Within GGA-PBEsol, Hf2NiGe2 (C2/m) is found to have an E_form of -0.77 eV atom⁻¹.

Within HSE, MoP (I41md) (remark: doubtful: it includes the strain energy of another functional's geometry) is found to have an E_form of -0.69 eV atom⁻¹.

Fe2Co2Al (R-3m, rhombohedral) was studied in TASK, where its total magnetic moment per atom equals 1.70 μB per atom.

Within r²SCAN, a Fe_Zn center in ilmenite-type zinc metastannate (R-3, rhombohedral) (substituted fraction x = 1/8) is found to have a cell spin magnetic moment of 4.074 μB and a maximum local spin moment of 3.600 μB.

Within SCAN+rVV10, a Sb_Si center in Ba2Ga3Si (P-6m2, hexagonal) (substituted fraction x = 1/4) (remark: doubtful: it includes the strain energy of another functional's geometry) is found to have a substitution energy E_sub of -0.56 eV.

Within MACE-MPA-0 (machine-learned potential), Sc4CuAg3O8 (R-3m) is found to have a C44 of 11.00 GPa, a frequency of the highest optical mode at Γ in the computed cell of 594.1 cm-1, a mixing enthalpy with respect to R-3m ScCuO2 and R-3m ScAgO2 of 17.54 meV atom⁻¹ and a Poisson's ratio (Hill) of 0.368.

A Hf_Cd center in stannite Cu2CdSiTe4 (I-42m, tetragonal) (substituted fraction x = 1/4) was studied in DD-r²SCANH, where its calculated widest gap in the density of states around EF equals 0.365 eV and its maximum local spin moment equals 0.000 μB.

Within r²SCAN, a neutral Ag_La center (14-fold site) in La5Ag2In (I4/mcm, tetragonal) (vs. pure elements, 32 atoms/cell) is found to have a ΔEf of 0.10 eV.

Mg2Pd3AuZn10 (Cm, monoclinic) was studied in GGA-PBEsol, where its mean atomic volume equals 15.0 Å³ per atom.

A (001)-oriented surface of Ta3W2C5 (Immm, orthorhombic) (d_slab = 15.5 Å) was studied in r²SCAN+SOC, where its density of states within about 0.2 eV of the Fermi energy equals 0.360 states/eV per atom.

Within HSE, a neutral H_i center in CdZn2SSe2 (I-4m2, tetragonal) (vs. pure elements, 30 atoms/cell) (remark: doubtful: it includes the strain energy of another functional's geometry) is found to have a ΔEf of 2.25 eV.

A (100)-oriented surface of Pd5Se (C2/m, monoclinic) (d_slab = 3.8 Å) was studied in GGA-PBEsol, where its vacuum work function equals 4.81 eV.

The (100) surface of In3P2As (C2) (12.6 Å film) was studied in r²SCAN, where its specific surface energy equals 0.67 J/m2.

A P_Se center (4-fold site) in Chevrel-phase Mo6BiSe8 (substituted fraction x = 1/16) was studied in HSE (remark: doubtful: it includes the strain energy of another functional's geometry), where its substitution energy E_sub equals 0.77 eV.

A neutral V_Se center (next to 1 Cu, 2 Sc and 1 Zr) in ScCuZrSe4 (Imma, orthorhombic) (supercell of 28 atoms) was studied in HSE, where its calculated widest gap in the density of states around EF equals 0.665 eV and its calculated energy of the lowest unoccupied state relative to the highest occupied state equals 0.000 eV.

The (001) surface of InI2 (Pnna) (5.5 Å film) was studied in HSE, where its ⟨dNN⟩ equals 2.838 Å, its film thickness (nucleus to nucleus) equals 4.383 Å and its smallest interatomic separation equals 2.734 Å.